Crystal & System & Method & Shortest nonbonded distance from adsorbate H to surface Se [Å] \\
\hline
SiMe3(NHSiMe3) adsorbed on a free monolayer of WSe2 & molecular adsorption, coverage 0.66 nm⁻² & r2SCAN+rVV10 & 2.96 \\